The (010) surface of Mg3Ga2Al (Ibam) (7.1 Å film) was studied in r2SCAN+SOC (remark: doubtful: it includes the strain energy of another functional's geometry), where its surface energy σ equals 0.7 J/m2.
SrV₂O₆(0 0 1) surface (C2/c) (11.2 Å film) was studied in DFT-PBEsol, where its surface energy σ equals 0.4 J/m2.
Within PBEsol+SOC, DyPtSb(1 1 0) surface (F-43m) (4.6 Å film) is found to have a surface energy σ of 1.1 J/m2.
Cu₄Al(1 0 0) surface (I4/m) (8.6 Å film) was studied in DFT (r2SCAN), where its surface energy σ equals 1.8 J/m2.
Y₂Sb(1 1 0) surface (Pnma) (7.6 Å film) was studied in DFT (r2SCAN), where its surface energy σ equals 1.0 J/m2.
URhIn(10-10) surface (P-62m) (18.5 Å film) was studied in DFT-PBEsol, where its surface energy σ equals 1.5 J/m2.
Within DFT (r2SCAN), Co₄NiCu₂(11-20) surface (R3m) (4.9 Å film) is found to have a surface energy σ of 2.3 J/m2.
CoGa₂Al₆(0 0 1) surface (Immm) (12.5 Å film) was studied in MACE-MPA-0 (machine-learned potential), where its surface energy σ equals 0.8 J/m2.
ZrCr₂Al₄(1 0 1) surface (I4/mmm) (11.8 Å film) was studied in hybrid DFT (HSE06) (remark: doubtful: it includes the strain energy of another functional's geometry), where its surface energy σ equals 1.8 J/m2.
Within r2SCAN+rVV10, Rh₄NiIn₅(1 1 0) surface (P4/mmm) (4.4 Å film) is found to have a surface energy σ of 1.6 J/m2.
Within DFT (LDA), Ag₅SnSe₆(0 1 0) surface (C2/m) (11.6 Å film) (remark: doubtful: it includes the strain energy of another functional's geometry) is found to have a surface energy σ of 0.6 J/m2.
Within HSE12, YIrPtSi₂(1 0 0) surface (P4/nmm) (4.1 Å film) (remark: doubtful: it includes the strain energy of another functional's geometry) is found to have a surface energy σ of 2.0 J/m2.
ordered Mg₀.₂Cd₀.₈S₀.₆Se₀.₄(11-20) surface (R3m) (8.3 Å film) was studied in hybrid DFT (HSE06), where its surface energy σ equals 0.4 J/m2.
RbMnVBr₆(11-20) surface (P312) (13.3 Å film) was studied in vdW-DF-cx (remark: doubtful: it includes the strain energy of another functional's geometry), where its surface energy σ equals 0.2 J/m2.
Within optB88-vdW, 3R-ScAgO₂(11-20) surface (6.4 Å film) is found to have a surface energy σ of 1.2 J/m2.
Within N12, InGa₄N₂As₃(11-20) surface (R3m) (7.4 Å film) (remark: doubtful: it includes the strain energy of another functional's geometry) is found to have a surface energy σ of -0.2 J/m2.